DFT-r2SCAN predicts that RbF (space group P6_3/mmc, hexagonal) has a self-trapped hole (STH) binding energy of 1.25 eV, a hole polaron level above the VBM of 4.36 eV and a self-trapped hole (STH) migration energy of 0.26 eV.
DFT-r2SCAN predicts that SrO (space group P6_3/mmc, hexagonal) has a self-trapped hole (STH) binding energy of 0.22 eV and a hole polaron level above the VBM of 1.02 eV.
DFT-r2SCAN predicts that Al2Mo3O12 (space group R-3c, rhombohedral) has a self-trapped hole (STH) binding energy of 0.44 eV and a hole polaron level above the VBM of 1.30 eV.
r2SCAN+rVV10 predicts that SrO2·8H2O (space group P2/c) has a self-trapped hole (STH) binding energy of 1.71 eV and a hole polaron level above the VBM of 3.54 eV.
DFT-r2SCAN predicts that K3VO4 (space group Pnma) has a self-trapped hole (STH) binding energy of 0.66 eV and a hole polaron level above the VBM of 1.56 eV.
DFT-r2SCAN gives NaAlO2 (space group Pna21) a self-trapped hole (STH) binding energy of 0.76 eV and a hole polaron level above the VBM of 1.96 eV.
DFT-r2SCAN gives ordered Sr0.2Ca0.8O (space group I4/m, tetragonal) a self-trapped hole (STH) binding energy of 0.38 eV and a hole polaron level above the VBM of 1.12 eV.
r2SCAN+rVV10 gives Zn2Be8Se7S3 (space group P2) (remark: no self-trapped carrier was found) a self-trapped hole (STH) binding energy of 0.00 eV.
DFT-r2SCAN gives Mg3Zn5Mo8O31(O2) (space group Pm) a self-trapped hole (STH) binding energy of 1.10 eV and a hole polaron level above the VBM of 2.25 eV.
r2SCAN+rVV10 predicts that Sb4Si3O12 (space group I-43d) has a self-trapped hole (STH) binding energy of 0.44 eV and a hole polaron level above the VBM of 1.41 eV.
DFT-r2SCAN predicts that LiClO4 (space group Pnma, orthorhombic) has a self-trapped hole (STH) binding energy of 1.34 eV and a hole polaron level above the VBM of 3.12 eV.
DFT-r2SCAN gives K2HfO2(O2) (space group C2/c) a self-trapped hole (STH) binding energy of 1.56 eV, a hole polaron level above the VBM of 3.25 eV and an O-site self-trapped hole (STH) level above the valence band edge of 3.25 eV.
r2SCAN+rVV10 predicts that B10O9N4 (space group P-62m, hexagonal) (remark: no self-trapped carrier was found) has a self-trapped hole (STH) binding energy of 0.00 eV.
r2SCAN+rVV10 gives SnSO4 (space group Pnma, orthorhombic) a self-trapped hole (STH) binding energy of 0.78 eV and a hole polaron level above the VBM of 2.50 eV.
DFT-r2SCAN gives Sr2AlNbO6 (space group Fm-3m, cubic) a self-trapped hole (STH) binding energy of 0.22 eV and a hole polaron level above the VBM of 1.02 eV.
DFT-r2SCAN gives InGa3O6 (space group Cm) a self-trapped hole (STH) binding energy of 0.67 eV and a hole polaron level above the VBM of 1.75 eV.
r2SCAN+rVV10 gives K2NaZn4InF12 (space group Imm2, orthorhombic) a self-trapped hole (STH) binding energy of 1.63 eV and a hole polaron level above the VBM of 3.31 eV.
r2SCAN+rVV10 gives ordered Mg0.5Hg0.25Zn0.25Se (space group I-42m, tetragonal) (remark: no self-trapped carrier was found) a self-trapped hole (STH) binding energy of 0.00 eV.
r2SCAN+rVV10 predicts that Cs3Cu2Br5 (space group Pnma, orthorhombic) has a self-trapped hole (STH) binding energy of 0.49 eV and a hole polaron level above the VBM of 1.03 eV.
DFT-r2SCAN gives Ca3(PO4)2 (space group P-1) a self-trapped hole (STH) binding energy of 1.19 eV, a hole polaron level above the VBM of 2.94 eV and an O-site self-trapped hole (STH) level above the valence band edge of 2.94 eV.
DFT-r2SCAN predicts that Rb13K4CuC18O18N18 (space group C2, monoclinic) has a self-trapped hole (STH) binding energy of 1.64 eV and a hole polaron level above the VBM of 3.34 eV.
DFT-r2SCAN gives Ba3Ta6Si4O26 (space group P-62m, hexagonal) a self-trapped hole (STH) binding energy of 1.02 eV and a hole polaron level above the VBM of 2.48 eV.
DFT-r2SCAN gives ordered In0.5Al0.5Cl2 (space group P2_12_12_1, orthorhombic) a self-trapped hole (STH) binding energy of 1.34 eV and a hole polaron level above the VBM of 3.06 eV.
DFT-r2SCAN gives Li5TlO4 (space group P4_2/nmc, tetragonal) a self-trapped hole (STH) binding energy of 0.46 eV and a hole polaron level above the VBM of 1.73 eV.